When the etch step (*N)GeF3 + HF(g) → *NH + GeF4(g) (HF breaking the last Ge-N back bond; once the site has reacted with 2 HF; Ge in place of the reacting Si atom; the site also has a dative bond to *NH; the site also has a dative bond to *NH2) on β-Si3N4(0001) with 6.0 NH2 and 6.0 NH per nm² (1.50 nm² cell) is calculated with RPBE//r2SCAN+rVV10 (remark: r2SCAN+rVV10 missed its lab check on barriers; a higher saddle may lie on the way; other bonds change too; the by-product is still bonded; the reference surface relaxed to a lower form), the E(TS) − E(adsorbed products) is 1.89 eV.
We ran HSE06-D3(BJ)//r2SCAN+rVV10 with a ωB97M-V cluster correction on the etch step (*Si)Si(OH)3 + H2O2(g) → *Si(OH) + Si(OH)4(g) (H2O2 breaking the last Si-Si back bond; once the site has reacted with 2 H2O) on H-terminated Si(110) (one H per surface Si atom) (in-plane cell area of 1.25 nm²) (remark: r2SCAN+rVV10 missed its lab check on barriers; a lower path may exist; may include the relief of strain in an etched pit) and found that its E(TS) − E(adsorbed products) is 8.11 eV.
When the reaction CH3* + H* → CH4(g) (recombinative desorption) at facing atoms of two dimer rows (Ge-CH3 and Ge-H) on (001)-(2×1) surface of Si, clean away from the reaction site (surface supercell of 2.36 nm²) is calculated with r2SCAN+rVV10 (remark: this method missed its lab check on barriers; a bare dimer is flat rather than buckled in some state; a state with two lone dangling bonds may have a lower, spin-polarized form; its electronic state is in doubt), the reverse activation barrier measured from the adsorbed final state is 1.07 eV.